Within one-shot HSE06 on r2SCAN+rVV10 orbitals and geometries, a slab model of the orthorhombic Pca21 ZrO2 (101) surface (free-standing, 8 cation layers) (c as polar axis, positive polar surface decorated with Cl⁻ and negative one with H⁺, areal density 1 per 37 Å² each) (remark: not checked against measurements; sensitive to the arrangement of H; the k-mesh can miss a band edge) is found to have an electron affinity (from the bulk band edge, polarization's positive face) of 2.44 eV and an electron affinity (from the bulk band edge, polarization's negative face) of 1.29 eV.